Computed values

| Formula | Case | Functional | Remark | Common logarithm of the reaction frequency per free site in s⁻¹ at 25 °C, gas supplied at 1 Torr | Common logarithm of the reaction frequency per free site in s⁻¹ at 250 °C, gas supplied at 1 Torr | Common logarithm of the reaction frequency per free site in s⁻¹ at 600 °C, gas supplied at 1 Torr | Base-10 logarithm of the forward rate constant in s⁻¹ at 25 °C, with the adsorbed state as the initial state | Base-10 logarithm of the forward rate constant in s⁻¹ at 250 °C, with the adsorbed state as the initial state |
|---|---|---|---|---|---|---|---|---|
| Si(111), with one H on each top Si atom | etch step (*Si)SiCl3 + HCl(g) → *SiH + SiCl4(g) (HCl breaking the last Si-Si back bond), 1.15 nm² cell | transition-state theory on ωB97M-V//r2SCAN+rVV10 with a CCSD(T) cluster correction | r2SCAN+rVV10 missed its lab check on barriers | -35.2 | -19.0 | -10.2 | -29.2 | -11.9 |